First-principles data

GaMo (I41/amd, No. 141) by PBEsol+DMFT => maximum dynamically screened moment of a d shell in the paramagnetic state 0.155 μB, max. d-shell μ_inst 1.790 μB, m*/m_band 1.167
TiIrSi (Pnma) by PBEsol+DMFT => maximum dynamically screened moment of a d shell in the paramagnetic state 0.190 μB, max. d-shell μ_inst 1.604 μB, m*/m_band 1.144
Ni2Pt4RuMnFe4 (P4mm, No. 99) by PBEsol+DMFT => maximum dynamically screened moment of a d shell in the paramagnetic state 3.510 μB, max. d-shell μ_inst 3.677 μB
AgTiLaN (Cmcm, No. 63) by PBEsol+DMFT => maximum dynamically screened moment of a d shell in the paramagnetic state 0.087 μB, max. d-shell μ_inst 1.500 μB, m*/m_band 1.074
ZrNb4C4 (I4/m, No. 87), keeping the Hf4ZrC4 lattice by PBEsol+DMFT => maximum dynamically screened moment of a d shell in the paramagnetic state 0.092 μB, max. d-shell μ_inst 1.669 μB, m*/m_band 1.054
Cu5Nb3 (P4/mmm, No. 123) by PBEsol+DMFT => maximum dynamically screened moment of a d shell in the paramagnetic state 0.155 μB, max. d-shell μ_inst 1.763 μB, m*/m_band 1.097
AlNb6Sb (Pm-3, No. 200) by PBEsol+DMFT => maximum dynamically screened moment of a d shell in the paramagnetic state 0.164 μB, max. d-shell μ_inst 1.743 μB, m*/m_band 1.131
GdMnRuGe2 (I-4m2), +3% biaxial strain in the (001) plane, other dimensions held by PBEsol+DMFT => maximum dynamically screened moment of a d shell in the paramagnetic state 2.841 μB, max. d-shell μ_inst 3.166 μB
BiInAgCo (Pmn21, No. 31), ε_[100] = -2.25%, uniaxial by PBEsol+DMFT => maximum dynamically screened moment of a d shell in the paramagnetic state 0.366 μB, max. d-shell μ_inst 1.411 μB, m*/m_band 1.567
NiCr (Pm-3m, No. 221) by PBEsol+DMFT => maximum dynamically screened moment of a d shell in the paramagnetic state 3.323 μB, max. d-shell μ_inst 3.616 μB
NiV2O6 (Cmmm), on the lattice of NiTa2O6 by PBEsol+DMFT => maximum dynamically screened moment of a d shell in the paramagnetic state 1.834 μB, max. d-shell μ_inst 1.886 μB
Fe3Nb (Pm-3m, No. 221) by PBEsol+DMFT => maximum dynamically screened moment of a d shell in the paramagnetic state 0.766 μB, max. d-shell μ_inst 1.913 μB, m*/m_band 2.091